Computed values

| Crystal | Space group | Case | Theory | Result |
|---|---|---|---|---|
| WMo2N3 | P63/mmc | -2.4% biaxial strain in the (0001) plane, other dimensions held | PBEsol | ⟨dNN⟩ 2.131 angstrom; smallest first-neighbour distance of tungsten 2.135 angstrom; largest W–ligand distance in the first coordination shell 2.135 angstrom |
| Cs2Zn2Cl3Br3 | P-6m2 | +2.4% biaxial (10-10) strain at constant perpendicular cell length | PBE | ⟨dNN⟩ 2.818 angstrom; smallest first-neighbour distance of zinc 2.502 angstrom; largest Zn–ligand distance in the first coordination shell 2.673 angstrom |
| Cs2LiSbI6 | Fm-3m | +1.5% biaxial (001) strain at constant perpendicular cell length | PBEsol | ⟨dNN⟩ 3.202 angstrom; smallest first-neighbour distance of lithium 2.904 angstrom; largest Li–ligand distance in the first coordination shell 2.981 angstrom |
| VMnNi6 | Pmm2 | sheared by +4.5% between the [010] and [100] axes | PBEsol | ⟨dNN⟩ 2.422 angstrom; smallest first-neighbour distance of nickel 2.415 angstrom; largest Ni–ligand distance in the first coordination shell 2.531 angstrom |
| Ga2SeS | P3m1 | uniaxial strain ∥ [1-100]: +2%, transverse dimensions constant | PBE+D3(BJ) | ⟨dNN⟩ 2.425 angstrom; smallest first-neighbour distance of sulfur 2.389 angstrom; largest S–ligand distance in the first coordination shell 2.404 angstrom |
| rock-salt rubidium bromide | - | +3% biaxial (110) strain at constant perpendicular cell length | PBE | ⟨dNN⟩ 3.562 angstrom; smallest first-neighbour distance of bromine 3.562 angstrom; largest Br–ligand distance in the first coordination shell 3.615 angstrom |
| α-quartz SiO2 | P3221 | -4.5% biaxial strain in the (0001) plane, other dimensions held | PBEsol | ⟨dNN⟩ 1.618 angstrom; smallest first-neighbour distance of oxygen 1.618 angstrom; largest O–ligand distance in the first coordination shell 1.625 angstrom |
| LaYGeI2 | - | two-dimensional crystal, biaxial strain ε∥ = +0.75% | PBE | ⟨dNN⟩ 3.098 angstrom; distance between the outermost atomic planes 7.266 angstrom; smallest first-neighbour distance of yttrium 2.968 angstrom; largest Y–ligand distance in the first coordination shell 3.195 angstrom |
| Pt3Zn3Sn2 | Pm | +1.6% uniaxial strain along [010], other dimensions held | PBE | ⟨dNN⟩ 2.601 angstrom; smallest first-neighbour distance of tin 2.632 angstrom; largest Sn–ligand distance in the first coordination shell 3.136 angstrom |
| PtPdNi2Ge4 | Pm | uniaxial strain ∥ [010]: -3.6%, transverse dimensions constant | PBEsol | ⟨dNN⟩ 2.388 angstrom; smallest first-neighbour distance of platinum 2.391 angstrom; largest Pt–ligand distance in the first coordination shell 2.898 angstrom |
| In4GaAs3Sb2 | Cm | +1.6% biaxial (010) strain at constant perpendicular cell length | PBEsol | ⟨dNN⟩ 2.643 angstrom; smallest first-neighbour distance of antimony 2.689 angstrom; largest Sb–ligand distance in the first coordination shell 2.848 angstrom |
| HfSn3S6Se2 | Cm | on the lattice of TiSn3S6Se2 | PBEsol | ⟨dNN⟩ 2.561 angstrom; average distance from the Hf site to its 6 nearest neighbors 2.561 angstrom |
| Cs2LiInBr6 | P4/mmm | keeping the Cs2LiInI6 lattice | PBEsol | ⟨dNN⟩ 2.994 angstrom; average distance from the Br site to its 2 nearest neighbors 2.948 angstrom |
| Co3NiSi4 | R3 | keeping the Co3PtSi4 lattice | PBE | ⟨dNN⟩ 2.360 angstrom; average distance from the Ni site to its 13 nearest neighbors 2.607 angstrom |
| WMoTe4 | P-6m2 | +2.4% shear strain between [1-100] and [0001] | rev-vdW-DF2 | ⟨dNN⟩ 2.731 angstrom; smallest first-neighbour distance of molybdenum 2.728 angstrom; largest Mo–ligand distance in the first coordination shell 2.734 angstrom |
| HfCrN | Cmmm | +3.38% shear strain between [100] and [001] | PBE | ⟨dNN⟩ 2.036 angstrom; smallest first-neighbour distance of hafnium 2.220 angstrom; largest Hf–ligand distance in the first coordination shell 2.224 angstrom |